MgZnS2 (I-42d), temperature: 300 / r²SCAN / lattice thermal conductivity along the most conductive direction at 300 K (BTE, r2SCAN) 15.43 W/(m K) / average LTC at 300 K excluding isotope scattering, from r2SCAN Boltzmann transport calculations 15.22 W/(m K) / four-phonon (4ph) share of scattering among the phonons responsible for heat transport at 300 K from the Peierls–Boltzmann equation in r2SCAN 8.7 % / r2SCAN BTE mean free path Λ_50 at 50% thermal conductivity accumulation at 300 K 214.0 nm / a-axis lattice thermal conductivity at 300 K (r2SCAN, phonon BTE) 14.39 W/(m K) / phonon thermal conductivity along b at 300 K from r²SCAN Boltzmann transport calculations 14.39 W/(m K)